Calculated properties

compound; system; theory; remark; result
GaF3(01-12) with one added GaF3 unit; ligand transfer F* + SiCl2(CH3)2 → Cl* + SiFCl(CH3)2, which hands Cl to the added Ga atom (originally bonded to 6 F), 2.01 nm² cell; r2SCAN+rVV10; -; "ZPE(TS) − ZPE(adsorbed state) -0.02 eV; ZPE(TS) − ZPE(separated reactants) -0.01 eV; ZPE contribution to the adsorption energy of the unreacted adsorbed state 0.01 eV"
hydroxylated (101) surface of α-cristobalite SiO2, 4.9 OH nm⁻², all single silanols; "reaction O-V(NEtMe)3* → O-VH(NEtMe)2* + MeN=CHMe (β-hydride elimination; following O-H* + V(NEtMe)4 → O-V(NEtMe)3* + HNEtMe; the grafted V is bonded to one O of the surface), 1.63 nm² cell"; r2SCAN+rVV10; -; "ΔZPE‡ -0.13 eV; zero-point energy correction to the reaction energy to the separated products -0.22 eV"
clean InAs(001)-β2(2×4); "reaction Zn(C2H5)2(g) → ZnC2H5* + C2H5* (dissociative adsorption; ZnC2H5 goes to the As atom and C2H5 to the In atom) at a threefold atom at the trench's edge and the dimer atom that it bears (bare In and bare As), 2.96 nm² cell"; r2SCAN+rVV10; -; "change in activation energy on including ZPE, with the adsorbed state as the initial state 0.00 eV; zero-point correction to E_TS, with the separated reactants as the zero of energy -0.02 eV; change in the pre-reaction adsorption energy on including ZPE -0.02 eV; ZPE correction to the reaction energy, separated reactants → product 0.02 eV"
NH2/NH-terminated β-Si3N4(0001) (6.0 and 6.0 nm⁻², respectively); "reaction N-SiH2(NEt2)* + NH3 + NH3 → N-SiH2(NH2)* + HNEt2 + NH3 (co-reactant's ligand exchange; following N-H* + SiH2(NEt2)2 → N-SiH2(NEt2)* + HNEt2; the grafted Si is bonded to one NH of the surface), 1.50 nm² cell"; r2SCAN+rVV10; -; "change in zero-point energy from the adsorbed initial state to the transition state -0.01 eV; ΔZPE‡ relative to the separated reactants 0.10 eV; zero-point correction to the co-adsorption energy of both molecules before reaction 0.11 eV; ZPE(separated products) − ZPE(separated reactants) 0.05 eV"
otherwise Cl-covered Ge(001)-2×1; "reaction C2H2(g) → C2H2* (addition to dangling bonds; one C atom bonds to each site) at the two atoms of one dimer (bare Ge and bare Ge), 2.56 nm² cell"; r2SCAN+rVV10; -; "change in activation energy on including ZPE, with the adsorbed state as the initial state -0.02 eV; zero-point correction to E_TS, with the separated reactants as the zero of energy 0.02 eV; change in the pre-reaction adsorption energy on including ZPE 0.03 eV; ZPE correction to the reaction energy, separated reactants → product 0.13 eV"
hydroxylated hexagonal La2O3(0001), with 10.0 OH per nm²; "reaction O-Ti(NMe2)3* + H2O → O-Ti(NMe2)2(OH)* + HNMe2 (co-reactant's ligand exchange; following O-H* + Ti(NMe2)4 → O-Ti(NMe2)3* + HNMe2; the grafted Ti is bonded to one O and one OH of the surface), 1.20 nm² cell"; r2SCAN+rVV10; -; "change in activation energy on including ZPE, with the adsorbed state as the initial state -0.10 eV; zero-point correction to E_TS, with the separated reactants as the zero of energy 0.00 eV; change in the pre-reaction adsorption energy on including ZPE 0.10 eV; change in zero-point energy from the separated reactants to the separated products 0.10 eV"
InF3(01-12) facet; "ligand transfer F* + BCl3 → Cl* + BFCl2, which hands Cl to a top In atom (originally bonded to 6 F; already with 2 Cl in place of as many F), 1.17 nm² cell"; r2SCAN+rVV10; the saddle may be that of another motion; "ZPE(TS) − ZPE(adsorbed state) 0.01 eV; ZPE(TS) − ZPE(separated reactants) -0.01 eV"
β-ZrF4(-111); ligand transfer F* + Ga(CH3)3 → CH3* + GaF(CH3)2, which hands CH3 to a top Zr atom (originally bonded to 6 F), 1.80 nm² cell; r2SCAN+rVV10; -; "ZPE(TS) − ZPE(adsorbed state) 0.02 eV; ZPE(TS) − ZPE(separated reactants) 0.06 eV; ZPE contribution to the adsorption energy of the unreacted adsorbed state 0.04 eV; ΔE_ZPE for the reaction, from isolated reactants to isolated products -0.02 eV"